Calculated properties

With r2SCAN+rVV10, we obtain for ZrO2 in the tetragonal P42/nmc structure with Se substituted on 3.12% of the anion sites (stress-free, Zr32O62Se2 cell) (remark: the tetragonal cell is distorted, and is tetragonal only on average; the cell is held, and may deform if free) an ω_eff of the polar phonons of 203 cm-1.

Calculations on charge-compensated Gd-doped tetragonal Hf0.75Zr0.25O2 (P42/nmc) with Gd on 12.5% of cation sites and vacancies on 3.12% of O sites (stress-free, one quasi-random Hf21Zr7Gd4O62 cell) with r2SCAN+rVV10 (remark: the cell is held, and may deform if free; nearer to cubic than to tetragonal) yield an ω_eff of the polar phonons of 230 cm-1.